AuPO4 (gold(III) phosphate) (space group No. 15), conduction-band electrons / HSE06 + spin-orbit coupling / Seebeck coefficient at 300 K (doping 1e+18 per cm³): -687 μV/K / Seebeck coefficient at 300 K (doping 1e+19 per cm³): -489 μV/K / Seebeck coefficient at 300 K (doping 1e+20 per cm³): -293 μV/K / Seebeck coefficient at 300 K (doping 1e+21 per cm³): -120 μV/K
Cr2ScAgO8 (space group No. 119), conduction-band electrons / HSE06 + spin-orbit coupling / Seebeck coefficient at 300 K (doping 1e+18 per cm³): -525 μV/K / Seebeck coefficient at 300 K (doping 1e+19 per cm³): -329 μV/K / Seebeck coefficient at 300 K (doping 1e+20 per cm³): -148 μV/K / Seebeck coefficient at 300 K (doping 1e+21 per cm³): -38 μV/K
BaMgSe2 (space group Cmcm), electrons / HSE06 + spin-orbit coupling / Seebeck coefficient at 300 K (doping 1e+18 per cm³): -392 μV/K / Seebeck coefficient at 300 K (doping 1e+19 per cm³): -203 μV/K / Seebeck coefficient at 300 K (doping 1e+20 per cm³): -64 μV/K
inverse perovskite InSc3C, conduction-band electrons / HSE06 + spin-orbit coupling / Seebeck coefficient at 300 K (doping 1e+18 per cm³): -33 μV/K / Seebeck coefficient at 300 K (doping 1e+19 per cm³): -34 μV/K / Seebeck coefficient at 300 K (doping 1e+20 per cm³): -41 μV/K / Seebeck coefficient at 300 K (doping 1e+21 per cm³): -31 μV/K